First-principles data

1. monolayer α-In2Se3 (tetrahedral In down) on Rh(100): r2SCAN+rVV10 with HSE06 band edges (remark: the sheet didn't stay whole; this method failed a lab check: a barrier's change between two contacts, against spectra) barrier height Φ_Bn 0.074 eV, barrier height Φ_Bp 1.464 eV